We ran ωB97X-D3(BJ) on gaseous TaCl3(OMe)⁻ (singlet, anion of: trichloro(methoxo)tantalum) and found that its largest Cl-Ta-O angle is 175 degrees.

We ran ωB97X-D3(BJ) on gaseous TaCl4(OAc)⁻ (doublet, anion of: (acetato)tetrachlorotantalum) and found that its largest Cl-Ta-O angle is 152 degrees and its O-Ta-O angle is 60 degrees.

When gaseous TaCl4(O2CH)⁻ (doublet, anion of: tetrachloro(formato)tantalum) is calculated with ωB97X-D3(BJ), the largest Cl-Ta-O angle is 152 degrees and the O-Ta-O angle is 59 degrees.